| crystal | method | work of separation [J/m^2] | minimum atom–atom distance between film and substrate [Å] | interface dipole (ID) [eV] |
|---|---|---|---|---|
| SiO2(001) (P4_12_12)/rhombohedral B(01-12) stack, lattice match 2 | r2SCAN+rVV10 | 3.85 | 1.40 | 2.08 |